First-principles data

F₂Hf₂NbO₈V (Cm, monoclinic) was studied in HSE06, where its mean distance from the Hf site to its 8 nearest neighbours equals 2.428 Å.